Calculated properties

interstitial Si near the interface of Si4O5N2 on Si(001), 4.4 Å into the amorphous Si4O5N2 from interface 1, bonded to 1 N + 1 O at charge +2, bonded to 1 H + 1 N + 1 O + 1 Si at charge 0 by hybrid DFT (HSE06) (remark: one site in one model; one charge is only metastable; this method missed its lab check; includes rebonding) -> vertical level above valence band of Si (charge +2 to +1) 1.27 eV, relaxation energy after the vertical transition (charge +2 to +1) 1.72 eV, mass-weighted displacement ΔQ between the charge states (+2/+1) 17.1 amu^½ Å
missing Si atom close to the Si₂N₂O/Si(001) heterointerface, 7.8 Å into the Si from interface 1, at a site bonded to 4 Si by hybrid DFT (HSE06) (remark: one site in one model; a nearby site is lower; a lower state of another sort isn't counted; this method missed its lab check; includes rebonding) -> vertical level above valence band of Si (charge -1 to -2) 1.28 eV, relaxation energy after the vertical transition (charge -1 to -2) 0.29 eV, vertical level above valence band of Si (charge -2 to -1) 0.76 eV, relaxation energy after the vertical transition (charge -2 to -1) 0.23 eV, mass-weighted displacement ΔQ between the charge states (-1/-2) 2.3 amu^½ Å